DFT results

bare Cu(100) substrate, ordered monolayer of the phosphonic acid C6H7O3P (R-PO(OH)2 → RPO3* + H2, R = phenyl), 5.26 molecules/nm², 2 per cell; r²SCAN+rVV10 on rev-vdW-DF2 geometries (remark: not checked against measurements); average reaction energy per adsorbate (uncoated surface and gas as reference, negative = favourable) -1.07 eV; Φ_bare 4.66 eV